Computed values

Calculations on substitutional As on the Si site (As(Si)) in MgLaPdSi2 (No. 119) (sublattice concentration 1/10) with BEEF-vdW yield a N(E) within ~0.4 eV of E_F of 0.277 states/eV per atom.